First-principles data

pair of neutral K and Ir atoms in vacuum, lowest-energy state found, zero impact parameter, as a function of c.m. collision energy / scalar-relativistic MP2 (remark: not checked against measurements; lacks spin-orbit coupling, which matters here; far from CCSD(T), as second order isn't enough) / distance of closest approach (at 3 eV) 1.694 Å / distance of closest approach (at 10 eV) 1.520 Å